First-principles data

hexagonal LaZn<sub>5</sub> (10-10)/tetragonal AlInP<sub>2</sub> (112) [zincblende (110)] interface | r2SCAN+rVV10 (remark: this method failed a lab check: work of separation) | ideal work of separation: 2.04 J/m²